According to r2SCAN, the calcium nickel silver antimonide Ca2Ni3AgSb4 in P-4m2 has an average QTAIM charge of Ca of 1.44 e, an average QTAIM charge of Ni of -0.37 e, an average QTAIM charge of Ag of -0.30 e and an average QTAIM charge of Sb of -0.37 e. At the r²SCAN+U level, KNaCe2Br8 in P2/m shows an average QTAIM charge of K of 0.85 e, an average QTAIM charge of Na of 0.89 e, an average QTAIM charge of Ce of 2.01 e and an average QTAIM charge of Br of -0.72 e. According to r2SCAN, Sc4SeS5 in C2/m has an average QTAIM charge of Sc of 1.86 e, an average QTAIM charge of Se of -1.28 e and an average QTAIM charge of S of -1.23 e. According to r²SCAN+rVV10, Mg3PoSe2 in Cc has an average QTAIM charge of Mg of 1.63 e, an average QTAIM charge of Po of -1.55 e and an average QTAIM charge of Se of -1.67 e.